Calculated properties

Within PBEsol at r²SCAN's lattice, N<sub>O</sub> in cuprite cuprous oxide (defect charge -1, local symmetry Td) is found to have an average distance between the defect N atom and 4 neighboring Cu atoms of 1.805 Å.